DFT results

Crystal & Space group & Method & Result \\
\hline
MgBeZn$_{4}$Se$_{2}$Te$_{4}$ & Cm & AM05 & hole conductivity effective mass (directional harmonic mean) 0.283 mₑ; excess enthalpy over a mechanical mixture of Imm2 BeZn$_{2}$SeTe$_{2}$ and Imm2 MgZn$_{2}$SeTe$_{2}$ 3.527 meV atom⁻¹ \\
PbGe$_{3}$Si$_{2}$N$_{8}$ & R-3m & RPA@r2SCAN & ΔE$_{f}$ 0.0 eV per atom \\
Hg4RhNi & I4/mmm & PBEsol & DOS within ~0.4 eV of E$_{F}$ 0.432 states/eV per atom; G$_{Hill}$ 44.17 GPa; VRH-averaged elastic modulus E 116.3 GPa; highest Γ-point phonon frequency of the simulation cell 217.2 cm^-1; ν$_{VRH}$ 0.316; isotropic aggregate V$_{P}$ 3.511 km s⁻¹ \\
V$_{6}$SnSb & Pm-3 & PET-OMat-S (machine-learned potential) & frequency of the lowest Γ-point optical mode (negative values denote imaginary frequencies) 94.48 cm^-1 \\
Co$_{7}$Ge & Fm-3m & MS-B86bl & volume 11 Å3/atom \\
SmRh$_{3}$C & Pm-3m & HISS & magnetic moment 1.0 Bohr magnetons per atom \\
WCoPt & Imm2 & HSE06 & volume 13 Å3/atom \\
CaSnSe$_{2}$ & R-3m & GLLB-SC & computed minimum direct energy gap 1.819 eV \\